Task: estimate the HSE06-D3(BJ) on r2SCAN+rVV10 geometries result for one Ar atom on free-standing monolayer h-BN with a four-atom hole (one N and its three neighbours) whose 6 rim atoms are replaced by O (remark: r2SCAN+rVV10 missed its lab check on the few such cases measured; partly strain, at r2SCAN+rVV10's lattice constant).
Answer: ΔE_TS for permeation (vs. free gas) 1.39 eV and activation barrier E_a for the physisorbed species to penetrate the sheet 1.50 eV

Q: What does rev-vdW-DF2 give for the (001) surface of NiSi (Pnma) (outer planes as cut: Si/Si/Ni/Ni at depths of 0.0/0.9/1.5/2.2 Å, axes: 5.2 × 3.4 × 5.6 Å) (remark: not checked against measurements)?
A: The surface energy per unit area (at mid-range chemical potentials) is 2.05 J/m2, the surface energy per unit area (Si-poor limit) is 2.22 J/m2 and the surface energy per unit area (Si-rich limit) is 1.88 J/m2.

Task: estimate the scalar-relativistic r2SCAN result for a neutral Ca atom interacting with a neutral Rh atom in vacuum (lowest electronic state found, unrestricted calculation).
Answer: expectation value of the S² operator with the atoms 0.6 Å apart 0.76, expectation value of the S² operator with the atoms 0.7 Å apart 0.75, expectation value of the S² operator with the atoms 0.8 Å apart 0.75, expectation value of the S² operator with the atoms 0.9 Å apart 0.75, expectation value of the S² operator with the atoms 1 Å apart 0.75 and expectation value of the S² operator with the atoms 1.1 Å apart 0.75

Q: What does r2SCAN-D4/SMD//B3LYP-D4 give for H3PO4-assisted hydrolysis of the Si–O bond in Si(OH)3-OAl(OH)2(H2O) (aluminum silicate cluster model) in aqueous solution (associative attack at 1 molar etchant, with 3 more water molecules included explicitly) (remark: this method missed its lab check; the metal has fewer neighbors than in many solids, so may react far more easily than its film; the metal may hold too few waters; forms with a further bridge, which can be much lower, were left out)?
A: The largest free energy barrier at 25 °C measured from the reactants or any preceding minimum is 76.3 kJ mol⁻¹ and the lg(k/s⁻¹) per bond from Eyring theory at 25 °C and c(etchant) = 1 mol/L is -0.6.

Q: What does DD-PBE0 on HSE06 geometries give for the Cu_{Zr} defect in baddeleyite (ZrO2) (charge 0, spin 1/2, about C1 symmetry, nucleus: O with 1 Cu at 1.86 Å and 2 Zr at 2.14 to 2.20 Å, 2.77 Å from the atom with the most spin)?
A: The ¹⁷O A_iso is -6.64 MHz, the b(¹⁷O) in A∥ = a + 2b is -4.90 MHz, the quadrupolar coupling constant χ of oxygen-17 is -7.10 MHz and the ∫(ρ↑ − ρ↓) dV over the atom's Voronoi cell is 0.028 electrons.

Q: What does RPBE//r2SCAN+rVV10 give for the etch step (*N)2SiF2 + HF(g) → (*N)SiF3 + *NH (HF breaking the Si-N back bond, with a neighbouring group of the surface as the proton's relay; once the site has reacted with 1 HF; the site also has a dative bond to *NH) on amorphous Si3N4 with 4.3 NH2 and 4.3 NH per nm² (at the Si that starts bonded to F at 1.64, F at 1.68, N at 1.86, N at 1.96 and N at 1.97 Å, whose 1.86 Å bond breaks, 1.16 nm² cell) (remark: not checked against measurements; one patch of a glass that a learned potential made; one site of one small amorphous model; the surface is metastable, as it has a lower form)?
A: The energy change on adsorption of the intact reactant (negative if bound) is -0.49 eV and the E(product) − E(separated reactants) at the best site found is -3.73 eV.

Q: What does PBEsol on HSE06 geometries give for the As_{Al} defect in 2H-AlN (charge -1, spin 1/2, about Cs symmetry, nucleus: Al with 4 N at 1.83 to 1.91 Å, 3.42 Å from the atom with the most spin, mean of 2 alike) (remark: this charge is never the stable one)?
A: The ²⁷Al quadrupolar coupling constant is -5.85 MHz and the ∫(ρ↑ − ρ↓) dV over the atom's Voronoi cell is 0.003 electrons.

Task: estimate the r2SCAN+rVV10 result for the reaction Si-O + HCl → Si-Cl + H-O of one molecule with one Si-O bond in amorphous organosilica (SiCOH) with a quarter of its siloxane linkages replaced by Si-CH2-Si (represented by Si32C16O48H32) (scissile bond 1.63 Å, one site picked for low product energy, Si reaction center bound to 3 O and 1 C, departing O bound to 2 Si at 148° from the scissile bond) (remark: this method missed its lab check on reaction energies; the glass is a bond-switching model).
Answer: ΔG of reaction at 25 °C, 1 bar per gas 0.65 eV, ΔG of reaction at 400 °C, 1 bar per gas 1.22 eV and ΔG of reaction at 900 °C, 1 bar per gas 1.95 eV

Task: estimate the RPBE//rev-vdW-DF2 result for (CH3)3CNH* → (CH3)3CN* + H* on the Si-terminated tetragonal WSi2(112) surface (remark: not checked against measurements).
Answer: energy change of the surface reaction, each species adsorbed on its own 0.34 eV

Q: What does ωB97M(2)//PBE0-D3(BJ) give for the gas-phase reaction Ca(tfac)2 → Ca(tfac) + tfac (tfac: trifluoroacetylacetonato) (remark: not checked against measurements)?
A: The bond dissociation enthalpy, ΔH_298 is 524.9 kJ mol⁻¹.

Task: estimate the r²SCAN result for an O atom (neighbours Ga at 1.83 Å (which has 4 O), Ga at 1.84 Å (5 O), Zn at 1.96 Å (4 O); 2.4 Å from the defect) at interstitial H (charge 0; as H on metal; nearest metals Zn at 1.9 Å, Ga at 2.2 Å, Ga at 2.8 Å, Ga at 2.9 Å and Ga at 3.0 Å) in amorphous Ga-Zn oxide (Ga:Zn = 5:1) (remark: a learned potential made the glass; this form is never the stable one in HSE06).
Answer: s-orbital spin population in the atom's PAW sphere 0.002 electrons and p spin population ρ_p inside the atom's PAW sphere 0.064 electrons

Task: estimate the r²SCAN result for an O atom (bonded to 2 Ga and 1 Zn; 3.07 Å from the defect) at an O vacancy holding one H (charge -1; as H on metal; the missing O was bonded to 3 Ga; nearest metals Ga at 1.8 Å, Ga at 2.2 Å, Ga at 2.4 Å, Ga at 2.8 Å and Zn at 3.2 Å) in amorphous oxide with a metal composition of In:Ga:Zn = 1:4:1 (remark: such values missed their lab check; a learned potential made the glass; it may ionize in a larger cell; metals trap two of the electrons, and in HSE06 such forms are almost never as stable as charge +1).
Answer: nuclear quadrupole coupling constant C_Q of ¹⁷O 5.01 MHz and electric-field-gradient (EFG) asymmetry η 0.59

Task: estimate the HISS result for O vacancy in the vicinity of the a-InGaZnO4/a-SiO2 interface (model no. 2) (within non-crystalline SiO2, 0.5 Å from interface no. 2) (remark: one site in one model; one charge is only metastable; includes a wider rearrangement of the stack; the same calculation in HSE06 missed its lab check).
Answer: E(+2/+1) − E_V, with E_V of amorphous InGaZnO4 3.60 eV

Task: estimate the ωB97M-V//ωB97X-D3(BJ) result for the gas-phase dissociation SiOClBr → SiOCl + Br (remark: not checked against measurements).
Answer: 0 K bond dissociation energy 3.55 eV

Q: What does vdW-DF2 give for octafluorocyclobutane adsorbed on bare Ti(0001) (0.84 intact molecules per nm²) (remark: the same calculation in r2SCAN+rVV10 missed its lab check; at best metastable, as a reacted form is lower in r2SCAN+rVV10)?
A: The adsorption energy (negative if bound) is -0.28 eV.

Q: What does HSE06 on r2SCAN geometries give for a Ga atom (neighbours O at 1.82, 1.86 and 1.87 Å; H at 1.60 Å; nearest metal Ga at 3.14 Å; 1.6 Å from the defect) at an O vacancy holding two H (charge 0; as two H on metals; the missing O was bonded to 1 In, 1 Ga and 1 Zn; nearest metals Ga at 1.8 Å, Zn at 2.2 Å, In at 2.3 Å, Zn at 2.8 Å and Ga at 3.6 Å) in amorphous-phase InGaZnO4 (remark: such values missed their lab check; a learned potential made the glass; includes a lasting rearrangement of the glass)?
A: The NQCC C_Q for Ga-71 is -7.6 MHz and the electric-field-gradient (EFG) asymmetry η is 0.62.

Q: What does r2SCAN+rVV10 give for dicobalt hexacarbonyl tert-butylacetylene adsorbed on Si0.5Ge0.5(100)-(2×1), with one H on each dimer atom (0.41 intact molecules per nm²) (remark: one random arrangement of the alloy)?
A: The shortest nonbonded distance from Co of the adsorbed species to H of the substrate surface is 3.15 Å.

Q: What does harmonic transition-state theory on rev-vdW-DF2 give for the reaction AlCl2* → AlCl* + Cl* on Al-terminated θ-CuAl2(001) (remark: this method missed its lab check on barriers)?
A: The log10 of the forward rate coefficient in s⁻¹ at 200 °C is 8.5, the log10 of the forward rate coefficient in s⁻¹ at 300 °C is 9.3, the log10 of the forward rate coefficient in s⁻¹ at 400 °C is 9.9 and the log10 of the reverse reaction rate per site in s⁻¹ at unit coverages and 300 °C is 10.8.

Task: estimate the PBEsol result for the band of the bend of OH bonded to two Hf (the higher in wavenumber of 2 such; 2 modes per cell) at the reacting site before the step O-H* + WF6 → O-WF5* + HF on hydroxylated m-HfO2(-111) surface (OH coverage: 2.3 nm⁻² terminal, 2.3 nm⁻² bridging) (supercell cross-section 1.3 nm²) (remark: not checked against measurements).
Answer: surface-normal component of the infrared intensity per cell 0.7 km/mol

Task: estimate the r2SCAN ΔSCF on r2SCAN+rVV10 geometries result for a Cl atom (bonded to Mo) of intact adsorbed MoCl5 on bare, unpassivated (110) NiAl (adsorbate coverage of 1.08 per nm²) (remark: not checked against measurements; may be in another magnetic state; a charge-transfer final state, so the main line may lie higher).
Answer: Cl 2p3/2 binding energy shift relative to Cl bonded to H in gas-phase HCl (work function of the adsorbate-free surface added) -6.40 eV and final-state contribution to the Cl 2p3/2 core-level shift relative to Cl bonded to H in gas-phase HCl, with the work function of the adsorbate-free surface added -4.87 eV

Task: estimate the LAK on r2SCAN geometries result for SnO2 (P42/mnm) with H on 1.04% of the O sites (5.7×10²⁰ cm⁻³) (periodic array of neutral dopants, at the undoped r2SCAN lattice, no spin-orbit coupling) (remark: not checked against measurements).
Answer: E_F − E_C 0.763 eV

Q: What does r²SCAN give for the O_{i} defect in beta-Ga2O3 (charge +1, at a 3-fold site of O, C1 symmetry, atom: the defect's O, with 1 O and 1 Ga as neighbours)?
A: The bond angle θ(O-O-Ga) is 116 °.

Q: What does transition-state theory on r2SCAN+rVV10 give for one He atom in vitreous HfSiO4 (bottleneck of one cell, ring = 4 Hf + 2 Si + 6 O, d(bottleneck center–nearest atom) = 2 Å in the unperturbed host, guest–host d_min = 2.29 Å for He···O) (remark: not checked against measurements; a learned potential made the glass; uncertain by an order of magnitude or more; a real film may be far more permeable)?
A: The cell-specific log10 permeability (mol/(m s Pa), dilute gas, T = 25 °C) is -18.5, the cell-specific log10 permeability (mol/(m s Pa), dilute gas, T = 200 °C) is -16.5, the cell-specific log10 permeability (mol/(m s Pa), dilute gas, T = 400 °C) is -15.5 and the cell-specific log10 permeability (mol/(m s Pa), dilute gas, T = 900 °C) is -14.4.

Q: What does scalar-relativistic r2SCAN give for an isolated pair of neutral Cd and La atoms (lowest electronic state found, spin-unrestricted)?
A: The number of unpaired electrons (n_α − n_β) at r = 0.35 Å is 3, the number of unpaired electrons (n_α − n_β) at r = 0.4 Å is 1, the number of unpaired electrons (n_α − n_β) at r = 0.45 Å is 1, the number of unpaired electrons (n_α − n_β) at r = 0.5 Å is 1, the number of unpaired electrons (n_α − n_β) at r = 0.7 Å is 1 and the number of unpaired electrons (n_α − n_β) at r = 0.8 Å is 3.

Task: estimate the PBE0-D3(BJ)//ωB97X-D3(BJ) result for the gas-phase reaction WCl5 + SiF(OSiH3)3 → WCl4F + SiCl(OSiH3)3 (second reactant: a molecular model of a fluoride; surface modeled: silica) (remark: not checked against measurements; strong spin-orbit coupling is left out).
Answer: activation enthalpy at 298 K relative to the separated reactants on the doublet surface 70.4 kJ mol⁻¹

Q: What does ωB97M-V//ωB97X-D3(BJ) give for gaseous RhCp(C2H4)⁺ (cation of: (cyclopentadienyl)(ethylene)rhodium)?
A: The ground-state spin multiplicity (2S + 1) is 2.

Q: What does ωB97M-V//ωB97X-D3(BJ) give for gaseous WCl(NH2)⁻ (anion of: amidochlorotungsten)?
A: The ground-state spin multiplicity (2S + 1) is 4.

Task: estimate the RPBE on rescaled rev-vdW-DF2 geometries result for one gallium atom incorporated on the rhodium sublattice of RhAl at 4.3 Å below the Al/Rh-terminated (110) face (remark: the same calculation in rev-vdW-DF2 missed its lab check on pure metals).
Answer: Ga-on-Rh defect formation energy E_f (chemical potentials: gas-phase GaH3 − 3/2 H2 for Ga, elemental solid for Rh) 1.81 eV

Task: estimate the PBEsol on r2SCAN+rVV10 geometries result for a freestanding Hf0.5Zr0.5O2 membrane with (010) faces and 4 cation layers, derived from the polar oIII polymorph (Pca2_1) (both faces modified, each with 2 × (2 F replacing one O) per 27 Å² cell, Hf and Zr occupying alternate planes, polar along c) (remark: not checked against measurements).
Answer: E_rel of the parent crystal (reference: bulk monoclinic P21/c) 55.2 meV per cation

Q: What does PBEsol give for wurtzite AlN alloyed with Ca and Si at 4.17% and 4.17% of the cation sites, respectively (zero pressure, one Al44Ca2Si2N48 SQS) (remark: the same calculation in r2SCAN+rVV10 missed its lab check)?
A: The ε∞ (E ⊥ c) is 4.63 and the electronic contribution-only relative permittivity ε_∞,33, 3 ∥ c is 4.84.

Q: What does harmonic transition-state theory on optB88-vdW//rev-vdW-DF2 give for the reaction NH2* + NH* → NH3* + N* on Mo/N-terminated β-Mo2N(001) (remark: the same calculation in rev-vdW-DF2 missed its lab check on barriers)?
A: The log10(k_f/s⁻¹) at 200 °C, per site at unit coverages is 2.9, the log10(k_f/s⁻¹) at 300 °C, per site at unit coverages is 4.7 and the log10(k_f/s⁻¹) at 400 °C, per site at unit coverages is 6.0.

Q: What does HSE06 on r2SCAN geometries give for an In atom (neighbours O at 2.10, 2.10, 2.10, 2.15 and 2.27 Å; nearest metal Ga at 2.98 Å; 4.73 Å from the defect) at an O vacancy (charge +1; the missing O was bonded to 1 In and 2 Ga; nearest metals In at 2.1 Å, Ga at 2.1 Å, Ga at 2.8 Å, Ga at 3.2 Å and Ga at 3.3 Å) in amorphous oxide with a metal composition of In:Ga:Zn = 1:3:2 (remark: not checked against measurements; a learned potential made the glass; it may ionize in a larger cell; this method's Ga and In couplings were 30 to 70% too small in two measured radicals; the isotropic part lacks core polarization; this form is never the stable one in HSE06)?
A: The Fermi contact term for ¹¹⁵In is 262 MHz, the A_min(¹¹⁵In) (hyperfine principal value of smallest magnitude) is 258 MHz, the middle eigenvalue of the In-115 hyperfine matrix (ordered by magnitude) is 258 MHz and the strongest principal hyperfine coupling to the indium-115 nucleus is 271 MHz.